bare, unpassivated (100) TiN, surface Ti atom (bonded to 5 N, and to N of the adsorbate; level with the adsorbate-free surface's top heavy atom; one of 3 alike) beside adsorbed atomic N, at a coverage of 0.86/nm²; RPBE ΔSCF on r2SCAN+rVV10 geometries (remark: its lab check passed, but had no case like this; its calibration, in a metal, may not carry over; a bond of the surface opens); Ti 2p3/2 core-level binding energy relative to EF (calibrated against one experimental peak): 454.89 eV